DFT results

formula & theory & remark & result \\
\hline
single In adatom on monolayer MoSe$_2$ & r2SCAN+rVV10 & the program warned about an electronic state & distance to the nearest Se atom (at the easiest hop's saddle) 3.02 Å; height above the clean surface's outermost atom (at the easiest hop's saddle) 2.40 Å; Bader charge (at the easiest hop's saddle) 0.57 e; magnitude of its Hirshfeld spin moment (at the easiest hop's saddle) 0.20 μB \\
single Sb atom adsorbed on monolayer 1T-PtSe$_2$ & r2SCAN+rVV10 & - & distance to the nearest Se atom (at its lowest site) 2.54 Å; height above the clean surface's outermost atom (at its lowest site) 1.35 Å; Bader charge (at its lowest site) 0.63 e; magnitude of its Hirshfeld spin moment (at its lowest site) 0.53 μB \\
single V adatom on monolayer WSe$_2$ & r2SCAN+rVV10 & - & distance to the nearest Se atom (at its lowest site) 2.44 Å; height above the clean surface's outermost atom (at its lowest site) 1.43 Å; Bader charge (at its lowest site) 0.83 e; magnitude of its Hirshfeld spin moment (at its lowest site) 3.42 μB \\